First-principles data

[r2SCAN meta-GGA] β-MgAgSb: E_f = -0.2 eV/atom
[WC] Pb5Si3 (Amm2, orthorhombic) (remark: doubtful: it includes the strain energy of another functional's geometry): E_f = 0.4 eV/atom
[r2SCAN meta-GGA] Mg4LaAl3 (P4/mmm): E_f = -0.1 eV/atom
[r²SCAN+rVV10] ZrPtS3Se (Cm): E_f = -1.0 eV/atom
[SevenNet-l3i5 (machine-learned potential)] Zn2AlNO2 (Cmc21, orthorhombic): E_f = -1.5 eV/atom
[MACE-MPA-0 (machine-learned potential)] In2Ga2P2SbAs (P2, monoclinic): E_f = -0.2 eV/atom
[HSE06 hybrid DFT] Hf4BN3 (Pm-3m, cubic) (remark: doubtful: it includes the strain energy of another functional's geometry): E_f = -1.6 eV/atom
[DFT (PBEsol)] Hf2N (I41/amd, tetragonal): E_f = -1.3 eV/atom
[SevenNet-0 (machine-learned potential)] W2AlGaS8 (Cm, monoclinic): E_f = -0.6 eV/atom
[r2SCAN meta-GGA] W2MoGeC4 (P3m1): E_f = 0.5 eV/atom
[DFT-LDA] MgSnPAs (Cc, monoclinic): E_f = -0.3 eV/atom
[r²SCAN+D3(BJ)] MgAl2Se4 (I-4, tetragonal) (remark: doubtful: it includes the strain energy of another functional's geometry): E_f = -1.2 eV/atom
[PET-OMat-S (machine-learned potential)] Mg4SeTe3 (Cmmm, orthorhombic): E_f = -0.9 eV/atom
[r2SCAN meta-GGA] Lu3As2S (P-3m1, trigonal): E_f = -1.9 eV/atom
[SCAN] Cs3RbI4 (Cmmm, orthorhombic) (remark: doubtful: it includes the strain energy of another functional's geometry): E_f = -1.9 eV/atom
[optB86b-vdW] Rb2BaThSe4 (P2/m, monoclinic): E_f = -1.7 eV/atom
[HSE06 hybrid DFT] Sc2HfN3 (I4/mmm, tetragonal): E_f = -2.1 eV/atom
[r2SCAN meta-GGA] Ca6SeTe5 (C2/m): E_f = -2.0 eV/atom
[DFT-LDA] HfSn3Zr4N2 (Fmmm, orthorhombic) (remark: doubtful: it includes the strain energy of another functional's geometry): E_f = -0.6 eV/atom
[LAK] Ca2HgP2 (I4/mmm, tetragonal): E_f = -0.8 eV/atom
[r2SCAN meta-GGA] SrCd3O4 (Pm-3m, cubic): E_f = -1.6 eV/atom
[DFT (PBEsol)] FeRuGa6 (Pmn21, orthorhombic): E_f = -0.3 eV/atom
[AM05] TaWCo4 (Cmmm, orthorhombic) (remark: doubtful: it includes the strain energy of another functional's geometry): E_f = 0.0 eV/atom
[HSE06 hybrid DFT] Pb5ZnS5Te (Cm): E_f = -0.6 eV/atom